| Crystal | Symmetry | System | Method | Remark | Result | experimental value |
|---|---|---|---|---|---|---|
| RuPtCuAl3 | No. 38 | - | HISS+SOC | - | volume 14 Å³ per atom | - |
| NiPtF6 | R-3 | -1.5% biaxial strain in the (10-10) plane | DFT-HSE06 | - | net spin moment 0.2 Bohr magnetons per atom | unstrained NiPtF6 (LiSbF6 type, R-3): saturation moment per atom = 0.136 μB (4.2 K, magnetization vs 1/H) |
| MnAl2 | No. 191 | - | HISS | not the ground state | net spin moment 1.3 Bohr magnetons per atom | - |
| AsSeCl | No. 156 | +1.5% (0001) biaxial strain | HSE06+D3 | - | theoretical lowest direct bandgap 1.808 eV; E_strained − E_unstrained 3.511 meV per atom; average in-plane stress (tensile positive) 1.533 GPa | - |
| bismuth oxysulfide (Bi2O2S) | No. 58 | P = 16 GPa | DFT-r2SCAN | - | first-shell S bond distance (max.) 3.700 Å; volume strain εV -13.68 % | - |
| Ca6GeO8 | No. 225 | - | PET-OMat-S+D3(BJ) (machine-learned potential) | - | lowest optical-branch frequency at the BZ center (negative for an imaginary mode) 131.9 cm⁻¹; average lattice thermal conductivity at 300 K 9.045 W/(m·K); average lattice thermal conductivity of the isotopically pure crystal at 300 K 9.137 W/(m·K) | - |
| BaSrLa2Au8 | No. 71 | - | PET-MAD-S 1.6 (machine-learned potential) | without LO-TO splitting | highest Γ-point phonon frequency 130 cm⁻¹ | - |
| IrRhZnAl | No. 216 | (110) plane strained biaxially by -2.4%, remaining dimensions unchanged | DFT-HSE06 | without LO-TO splitting | highest Γ-point phonon frequency 357 cm⁻¹ | - |